First-principles data

crystal; space group; system; theory; remark; result
monoclinic HfO2; P21/c; vacancy of O next to a vacancy of O, charge -1, spin 1/2, on the O site with 4 Hf at a mean 2.20 Å and the O site with 4 Hf at a mean 2.20 Å, about Ci symmetry; r²SCAN on HSE06 geometries; -; "net spin on all the Hf atoms 0.75 electrons; net spin on all the O atoms 0.25 electrons"
hafnon (HfSiO4); -; point defect V_O, +1 charge state, S = 1/2, symmetry close to Cs; PBEsol on HSE06 geometries; this charge is never the stable one; "net spin on all the Hf atoms 0.14 electrons; net spin on all the O atoms 0.36 electrons; net spin on all the Si atoms 0.50 electrons"